DFT results

Within r²SCAN+rVV10, CsKTlAsS3 (P1) is found to have a cell volume per atom of 30.1 Å^3/atom. CdIrO3 (R-3c) was studied in a learned potential, which relaxed it where DFT didn't, where its MLIP-relaxed volume equals 11.14 Å^3/atom, its formation energy (MLIP relaxation, no DFT) equals -0.941 eV/atom and its energy above hull after MLIP-only relaxation equals 112 meV/atom. Within r2SCAN meta-GGA, CoPS (P2/m) (remark: the magnetic order is undecided) is found to have a maximum atomic magnetic moment μ_max of 0.18 Bohr magnetons, a magnetic polarization J of 0.02 T, a modulus of the electron spin polarization P(E_F) of 30 % and a FM stabilisation energy against the most favourable competing order of 1 meV per magnetic atom. Within r²SCAN+rVV10, K4HgSb2 (R-3m) is found to have a ρ_calc of 3.28 g/cm³, an energy relative to the most stable decomposition products of -37 meV/atom and a cohesion energy of 1.98 eV/atom. Ca2PbO4 (Pbam) was studied in HSE06 hybrid DFT, where its ion-clamped dielectric constant equals 3.94, its frequency of the lowest Γ-point optical mode equals 77 1/cm and its maximum zone-center phonon frequency with LO-TO splitting equals 601 1/cm. Within DFT (PBEsol), SrPb(CO3)2 (R3m) is found to have a theoretical band gap E_g of 3.15 eV. Within r2SCAN meta-GGA, Na2ZnSiS4 (I-4) is found to have a ρ_calc of 2.52 g/cm³, an energy relative to the most stable decomposition products of 17 meV/atom and a cohesion energy of 3.64 eV/atom. Within HSE06 hybrid DFT, WOCl4 (I4) is found to have a theoretical minimum direct energy gap of 3.06 eV.